First-principles data

dimerized Si0.5Ge0.5(100) (2×1) with one Cl adsorbed on every dimer atom, recoil ejection of GeCl from the surface, kick 50° from the outward normal at a random open azimuth to the group GeCl as a whole, which has 2 Ge-Ge and 1 Ge-Si bonds to the surface and whose Ge lies 2.05 Å below the highest atom, 1.22 nm² cell at 0 K, one trajectory after a recoil of 8.153 eV; r²SCAN molecular dynamics; restoring force on the GeCl group at t = 216.6 fs: 0.16 eV/Å; restoring force on the GeCl group at t = 254.24 fs: 0.59 eV/Å; restoring force on the GeCl group at t = 293.99 fs: 0.55 eV/Å; restoring force on the GeCl group at t = 345.49 fs: 0.24 eV/Å; restoring force on the GeCl group at t = 405.11 fs: 0.10 eV/Å